Simulation summary

Formula  Space group  Case  Functional  Remark  Substitution energy E_sub [eV]
MgGeP2  I-42d  Mn substituting for Ge, 1 in 8  r2SCAN+rVV10  -  0.77
In2AlAs3  Cm  Ge-for-Al substitution (GeAl), site fraction 1/5  rSCAN  doubtful: it includes the strain energy of another functional's geometry  1.80
Sr4Zn2AlSi5  P-6m2  Hg-for-Zn substitution (HgZn), site fraction 1/6  PET-MAD-S 1.6 (machine-learned potential)  doubtful: the cells may differ in a second way, such as a distortion that only some of them made, so their differences needn't come from the stated change  0.23
Hf3RhCu2Al3  P31m  Ga-for-Al substitution (GaAl), site fraction 1/9  r2SCAN  -  0.10
Cu3Au-type Ni3In  -  Sc-for-Ni substitution (ScNi), site fraction 1/24  r2SCAN+rVV10  -  -0.60
V2MoSi  P4_2/mmc  Hf-for-vanadium substitution (Hf_V), site fraction 1/16  r2SCAN  -  1.05
Mg2AgInS4  I-42m  Bi substituting for Mg, 1 in 10  r2SCAN  -  4.68
Ca3Ag2Zn  C2/m  Li-for-Ag substitution (LiAg), site fraction 1/8  HSE06  -  0.47
Pd3Te8  R-3  Sn-for-Pd substitution (SnPd), site fraction 1/9  OFR2  doubtful: it includes the strain energy of another functional's geometry  1.15
Be17Zr2  R-3m  Ti-for-Zr substitution (TiZr), site fraction 1/4  vdW-DF3-opt1  doubtful: it includes the strain energy of another functional's geometry  0.54
CoPdAu2In  P3m1  Mg-for-In substitution (MgIn), site fraction 1/6  r2SCAN  -  -0.35
ordered Ga0.75Al0.25As  P3m1  Te-for-As substitution (TeAs) (site 6 of 8), site fraction 1/24  WC  doubtful: it includes the strain energy of another functional's geometry  0.86